Simulation summary

| Formula | System | Method | Remark | O K-edge XANES onset energy at σ = 0.25 Mb [eV] | Center of mass of the O K-edge XAS spectrum between 528 and 548 eV [eV] | 1st peak energy in O K-XANES (of 3 peaks) [eV] | Energy of the 2nd of 3 maxima in the oxygen K-edge X-ray absorption spectrum [eV] | O K-edge XANES peak position (peak 3 of 3) [eV] |
|---|---|---|---|---|---|---|---|---|
| glassy InGaZnO4 | O atom (neighbours In at 2.10 Å (which has 5 O), In at 2.12 Å (5 O), In at 2.13 Å (5 O); 2.85 Å from the defect) at an O vacancy (charge +2; the missing O was bonded to 1 In, 1 Ga and 1 Zn; nearest metals Zn at 2.3 Å, In at 2.6 Å, Ga at 2.7 Å, Zn at 3.2 Å and In at 3.4 Å), 1 eV broadening, energy scale calibrated to ZnO's measured peak | LAK with a full core hole on r2SCAN geometries | such values missed their lab check; a learned potential made the glass | 531.16 | 538.28 | 532.7 | 539.8 | 543.0 |